isolated neutral Li–Kr diatomic system, Li → Kr (at rest), vs. E_lab, classical scattering on the repulsive part of V(r), lowest state found / scalar-relativistic r²SCAN (remark: not checked against measurements) / nuclear stopping cross-section S_n(E) at E = 108 eV 31.6 eV Å² / nuclear stopping cross-section S_n(E) at E = 325 eV 45.5 eV Å² / nuclear stopping cross-section S_n(E) at E = 1083 eV 60.4 eV Å² / nuclear stopping cross-section S_n(E) at E = 3248 eV 65.7 eV Å²
isolated neutral Ba–Tl diatomic system, Ba → Tl (at rest), vs. E_lab, classical scattering on the repulsive part of V(r), lowest state found / scalar-relativistic r²SCAN (remark: not checked against measurements) / nuclear stopping cross-section S_n(E) at E = 167 eV 507 eV Å² / nuclear stopping cross-section S_n(E) at E = 502 eV 976 eV Å² / nuclear stopping cross-section S_n(E) at E = 1672 eV 1890 eV Å² / nuclear stopping cross-section S_n(E) at E = 5016 eV 3170 eV Å²
isolated neutral Zr–Nb diatomic system, Zr → Nb (at rest), vs. E_lab, classical scattering on the repulsive part of V(r), lowest state found / scalar-relativistic r²SCAN (remark: not checked against measurements) / nuclear stopping cross-section S_n(E) at E = 198 eV 455 eV Å² / nuclear stopping cross-section S_n(E) at E = 595 eV 902 eV Å² / nuclear stopping cross-section S_n(E) at E = 1982 eV 1680 eV Å² / nuclear stopping cross-section S_n(E) at E = 5946 eV 2610 eV Å²
isolated neutral F–Fe diatomic system, Fe → F (at rest), vs. E_lab, classical scattering on the repulsive part of V(r), lowest state found / scalar-relativistic r²SCAN (remark: not checked against measurements) / nuclear stopping cross-section S_n(E) at E = 394 eV 326 eV Å² / nuclear stopping cross-section S_n(E) at E = 1182 eV 554 eV Å² / nuclear stopping cross-section S_n(E) at E = 3939 eV 925 eV Å² / nuclear stopping cross-section S_n(E) at E = 11818 eV 1240 eV Å²